{"compound": "TiZrW2Si2", "space_group": "I4mm", "method": "PBEsol+DMFT", "largest lasting moment of a d shell in the paramagnet [μB]": 0.136, "largest instantaneous moment of a d shell [μB]": 1.625, "mass enhancement of the quasiparticles": 1.062}
{"compound": "Ti6AgSn", "space_group": "P-6m2", "method": "PBEsol+DMFT", "largest lasting moment of a d shell in the paramagnet [μB]": 0.330, "largest instantaneous moment of a d shell [μB]": 1.714, "mass enhancement of the quasiparticles": 1.334}